Calculated properties

According to PBEsol on HSE06 geometries, Ni on La's site in hexagonal La2O3 [P-3m1] (charge -1, spin 1, about C3v symmetry, nucleus: La with 7 O at 2.37 to 2.86 Å, 3.94 Å from the atom with the most spin, mean of 6 alike) (remark: hardly checked against measurements for such a metal; the isotropic part lacks core polarization) has an A_iso(¹³⁹La) of 5.05 MHz and an anisotropic ¹³⁹La hyperfine coupling constant b (A∥ = a + 2b) of 0.96 MHz. According to HSE06 hybrid DFT, the La-Nb pair (La_Hf–Nb_Hf) in monoclinic hafnium dioxide [P21/c] (charge -1, spin 1/2, about C1 symmetry, nucleus: La with 7 O at 2.25 to 2.44 Å, part of the defect, 3.34 Å from the atom with the most spin) (remark: hardly checked against measurements for such a metal; the isotropic part lacks core polarization) has an A_iso(¹³⁹La) of 2.01 MHz and an anisotropic ¹³⁹La hyperfine coupling constant b (A∥ = a + 2b) of 0.52 MHz. At the HSE06 hybrid DFT level, the Al-La pair (Al_Zr–La_Zr) in ordered Hf0.5Zr0.5O2 [Pc] (polar orthorhombic phase, Hf and Zr in alternate (001) planes, charge -1, spin 1/2, about C1 symmetry, nucleus: La with 8 O at 2.31 to 2.90 Å, part of the defect, 4.48 Å from the atom with the most spin) (remark: this charge is never the stable one; the isotropic part lacks core polarization) shows an A_iso(¹³⁹La) of 72.0 MHz and an anisotropic ¹³⁹La hyperfine coupling constant b (A∥ = a + 2b) of 23.6 MHz. At the DD-PBE0 on HSE06 geometries level, the La-La pair (La_Zr–La_Zr) in zircon-type ZrSiO4 (charge -1, spin 1/2, about Cs symmetry, nucleus: La with 8 O at 2.29 to 2.53 Å, part of the defect, 2.41 Å from the atom with the most spin) (remark: the isotropic part lacks core polarization) shows an A_iso(¹³⁹La) of -45.7 MHz and an anisotropic ¹³⁹La hyperfine coupling constant b (A∥ = a + 2b) of 52.9 MHz.